First-principles data

When LaPt5 in P6/mmm (r2SCAN-relaxed structure) is calculated with r2SCAN + spin-orbit coupling, the specific Sharvin conductance, (0001) plane is 0.750 ×10¹⁵ S/m², the specific Sharvin conductance, (10-10) plane is 0.444 ×10¹⁵ S/m², the specific Sharvin conductance, (11-20) plane is 0.446 ×10¹⁵ S/m² and the specific Sharvin conductance, (10-11) plane is 0.659 ×10¹⁵ S/m².
We ran B2GP-PLYP-D3(BJ)//ωB97X-D3(BJ) on the gas-phase dissociative electron attachment e⁻ + WCl5(OiPr) → WCl4(OiPr)⁻ + Cl (remark: not checked against measurements) and found that its thermochemical threshold at 0 K is -0.12 eV.
When Ir3/(NH2 + H)/Si(100)-(2×1) (one pair on each dimer, all NH2 on the same side of the row) (most stable isomer identified, with any surface reaction) is calculated with DFT (PBEsol) (remark: the same calculation in r2SCAN+rVV10 missed its lab check; an atom lies within the surface; may include a change of the surface itself; it reacts with the surface, and a lower structure may well be missing), the Eb = [n E_adatom/slab − E_cluster/slab − (n − 1) E_slab]/n is 0.45 eV.
When the etch step (*O)3SiF + HF(g) + iPrOH(g) → (*O)2SiF2 + *OH + CH3(CH(CH3)(OH))(g) (HF breaking the Si-O back bond, with iPrOH as the proton's relay) on α-cristobalite SiO2(101) with 4.9 single silanols per nm² (1.63 nm² cell) is calculated with HSE06-D3(BJ)//r2SCAN+rVV10 (remark: r2SCAN+rVV10 missed its lab check on barriers; a better way to the gas may need less; a higher saddle may lie on the way; a lower path may exist), the maximum energy increase from any state to any later state along the reaction path, counting desorption is 1.56 eV.
When a free-standing (111) film of 5 cation layers cut from polar orthorhombic (Pca21) HfO2 (polar axis c, with 4 HF taken up on each face per 45 Å² cell) is calculated with one-shot HSE06 on r2SCAN+rVV10 orbitals and geometries (remark: this method missed its lab check; some molecules are loosely bound and turn easily; sensitive to the arrangement of H; the k-mesh can miss a band edge), the bulk-referenced ionization potential of the positively polarized surface is 7.17 eV and the ionization energy from the bulk VBM at the negative polar surface is 9.80 eV.
When Rh(C2H4)2Cp adsorbed on Rh(111) is calculated with r2SCAN+rVV10//rev-vdW-DF2 (remark: the same calculation in rev-vdW-DF2 missed its lab check; the slab's lower magnetic state isn't used), the formation energy (against Rh(C2H4)2Cp(g)) is -1.77 eV and the ΔEf (vs. Rh(s), CH4(g), H2(g)) is 9.74 eV.
We ran rev-vdW-DF2 on the reaction Ti(N(CH3)2)2(NH)* + H* → Ti(N(CH3)2)(NH)* + HN(CH3)2* on N/Ti-terminated TiN(100) (remark: the saddle is only one stage's, and another may be higher; DFT didn't follow the whole path) and found that its TS Ti···N distance (bond cleavage) is 4.09 Å, its N-H bond length in the transition state (forming bond) is 1.03 Å, its magnitude of the imaginary vibrational wavenumber at the saddle point, slab kept rigid is 110 1/cm, its Bader charge on the adsorbate in the transition state (net) is -0.21 e and its zero-point vibrational energy correction to the forward reaction barrier is 0.14 eV.
We ran HSE06 on r2SCAN geometries on a Zn atom (bonded to 4 O; 2.62 Å from the defect) at interstitial H (charge +1; as a hydroxyl; nearest metals Ga at 2.5 Å, Zn at 2.6 Å, Zn at 2.7 Å, In at 2.7 Å and Zn at 3.1 Å) in amorphous InGaZnO4 (a-InGaZnO4) (remark: such values missed their lab check; a learned potential made the glass) and found that its ⁶⁷Zn quadrupole coupling C_Q (eQV_zz/h) is 30.2 MHz.